parallel bilayer of Sb2Te3 in AbCaB AbCaB stacking, stacking order: bottom → top, anions: uppercase / LDA (remark: not checked against measurements) / energy relative to AbCaB CaBcA stacking: 75.59 meV per unit cell / interlayer spacing between the facing atomic planes: 2.902 Å / interlayer shear mode of rigid layers: 10.8 cm-1 / interlayer breathing mode of rigid layers: 24.0 cm-1
parallel bilayer of Bi2Se3 in AbCaB AbCaB stacking, stacking order: bottom → top, anions: uppercase / rev-vdW-DF2 (remark: not checked against measurements; sensitive to the choice of valence shells) / energy relative to AbCaB CaBcA stacking: 40.81 meV per unit cell / interlayer spacing between the facing atomic planes: 2.905 Å